Calculated properties

According to hybrid DFT (HSE06), AgCuNiSn (100) [No. 40] (t_film = 8.7 Å) has a computed bandgap of 0.00 eV.